We ran PET-MAD-S 1.6 (machine-learned potential) on wurtzite GaP (space group P63mc) (+0.8% uniaxial strain along [11-20]) and found that its energy relative to the unstrained structure is 0.564 meV per atom and its uniaxial stress (+ tensile, − compressive) is 1.079 GPa.